r2SCAN on r2SCAN+rVV10 geometries run on unsupported (111) nanosheet comprising 2 cationic layers of m-Hf0.5Zr0.5O2 (P21/c), Hf and Zr in alternate planes, bare (remark: not checked against measurements) finished: surface energy (mean of both faces) = 1.4 J/m2, energy relative to the bulk monoclinic (P21/c) phase = 1055.9 meV per cation, magnitude of the difference between its faces' vacuum levels = 0.02 eV
LDA on r2SCAN+rVV10 geometries run on antipolar Pbca HfO2 (010) slab in vacuum (6 cation layers), indexed on a 10.0 × 5.2 × 5.0 Å cell, in-plane lattice relaxed, with areas as cut, bare (remark: not checked against measurements) finished: surface energy (mean of both faces) = 2.0 J/m2, energy relative to the bulk monoclinic (P21/c) phase = 564.2 meV per cation, energy of the crystal that it was cut from relative to the bulk monoclinic (P21/c) phase = 28.9 meV per cation, magnitude of the difference between its faces' vacuum levels = 0.00 eV
one-shot HSE06 on r2SCAN+rVV10 orbitals and geometries run on a free-standing (001) film of 6 cation layers cut from tetragonal (P42/nmc) ZrO2, indexed on a 3.6 × 3.6 × 5.2 Å cell, at -1.5% biaxial strain, bare (remark: not checked against measurements) finished: surface energy (mean of both faces, relative to the equally strained crystal) = 1.2 J/m2, energy relative to the bulk monoclinic (P21/c) phase without strain = 442.2 meV per cation, energy of the equally strained crystal that it was cut from relative to the bulk monoclinic (P21/c) phase without strain = 117.3 meV per cation
LDA on r2SCAN+rVV10 geometries run on a free-standing (100) film of 6 cation layers cut from brookite (Pbca) TiO2, indexed on a 9.2 × 5.4 × 5.1 Å cell, with 4 H2O taken up on each face per 28 Å² cell (remark: the same calculation in r2SCAN+rVV10 missed its lab check) finished: surface energy (mean of both faces, relative to the crystal and free H2O at 0 K) = -1.8 J/m2, energy change from the bare film (per H2O taken up, negative if favorable) = -1.297 eV
PBEsol on r2SCAN+rVV10 geometries run on free-standing α-Ga2O3(01-12) thin film (corundum, R-3c, 8 cation layers), indexed on a 5.0 × 5.0 × 13.4 Å cell, with 1 H2O taken up on each face per 27 Å² cell (remark: the same calculation in r2SCAN+rVV10 missed its lab check) finished: surface energy (mean of both faces, relative to the crystal and free H2O at 0 K) = 0.6 J/m2, energy change from the bare film (per H2O taken up, negative if favorable) = -1.367 eV